First-principles data

Pt2NiPdO8 in P-1, No. 2 by rVV10 (remark: without LO-TO splitting) -> highest optical phonon frequency at Γ 574 1/cm
ScIr2Co in P4/mmm, No. 123 by SevenNet-l3i5 (machine-learned potential) -> V/N 14.8 Å³/atom
NiCuAl2 in P4/mmm, No. 123, +2% biaxial strain in the (001) plane by r²SCAN -> DOS near E_F (about ±0.2 eV) 0.231 states/eV per atom, ⟨v_F⟩ 9.469 10⁵ m/s, E(ε) − E(0) 5.402 meV per atom, average in-plane normal stress (+ tensile, − compressive) 3.820 GPa
CaLa2Ag6 in P6/mmm, No. 191, -2.4% uniaxial strain along [11-20] by PBEsol -> calculated band gap 0.00 eV